| Formula | Space group | Case | Functional | Energy of formation [eV] |
|---|---|---|---|---|
| GaIn2Se3 | C2/m | neutral Va_Ga center, 36 atoms per supercell, pure elements as reference | rVV10 | 2.94 |